With r2SCAN+rVV10 with HSE06 band edges, we obtain for a nitrogen vacancy in C₁₁H₁₆Cl₃N₅Pd in No. 2 (site 2i at 0.1 0.8 0.45) a number of unpaired electrons in the +1 charge state of 0.00, a number of unpaired electrons in the 0 charge state of 1 and a number of unpaired electrons in the -1 charge state of 0.00.

With r²SCAN, we obtain for the (112) surface of NbV2B4 in Immm (ending in B over VB) a vacuum work function of 4.7 eV.

Calculations on W migration by the interstitial mechanism in SnO2 in P42/mnm (rutile, charge +3, unpaired electrons: 1) with r²SCAN (remark: r2SCAN's barrier changed by +0.36 eV from the smaller supercell to the larger, so it may not be converged in the cell's size; In r2SCAN, at the lowest form, a mostly filled level lies 0.40 eV above the host's conduction edge, so with that method's gap the defect may not hold this charge there) yield a migration energy in the (0 0 1) plane of 1.50 eV.

With r²SCAN, we obtain for the L12 VCo₃ (111) surface (terminated by VCo₃ over VCo₃) a tensile surface stress τ averaged over in-plane directions of 1.0 N/m.

Calculations on N on Te's site next to interstitial H in ZnTe in F-43m with HSE (remark: the host may rearrange around N_Te–H_i(-2)) yield a binding energy Eb for N_Te (q = -1) + Hᵢ (q = -1) → (N_Te–Hᵢ) (q = -2) (energy cost of separating the pair) of 0.54 eV.

With r²SCAN, we obtain for the ZrVAl (001) surface in No. 74 (terminated by 2 V over Zr and, on the other side, terminated by Zr over 2 Al) an average surface energy of 2.11 J/m^2 and an isotropic part of the mean tensile surface stress of 0.9 N/m.

Calculations on the (001) surface of Hf2NiRuSb2 in I-42d (ending in NiRu over Hf2Sb2, from the bulk band edges) with r²SCAN yield a valence band maximum below the vacuum level of 4.1 eV.

With HSE, we obtain for a lanthanum-for-hafnium substitution paired with a silicon-for-hafnium substitution in monoclinic hafnium dioxide in No. 14 (remark: the host may rearrange around La_Hf–Si_Hf(+2); another spin is within 0.1 eV) a net spin moment at charge +2 of 3 μB.

With r²SCAN, we obtain for an isolated Mn solute atom in ZrCu₂Zn in No. 225 (remark: it replaces Zn; with a chemical potential of -0.35 eV for the replaced atom) a heat of solution with respect to the pure elemental solute of 0.24 eV.

Calculations on the Cu₂CdGeSe₂S₂ (001) surface in No. 5 (terminated by a half-occupied layer of Cd over Se) with r²SCAN yield a surface energy per unit area of 0.5 J/m^2.

With r2SCAN+rVV10, we obtain for the Mn₃Sb₄(N₂H₄)₂(OH)₂S₈ (100) surface in No. 2 (terminated by SbH₂S over H) an outward displacement of the outermost Sb atoms relative to the slab centre of 0.03 Å and an outward displacement of the outermost S atoms relative to the slab centre of -0.05 Å.

With HSE, we obtain for the Ag₂CuVTe₄ (001) surface in No. 111 (terminated by a half-occupied layer of Cu over 2 Te, from the bulk band edges) a valence band maximum below the vacuum level of 4.6 eV.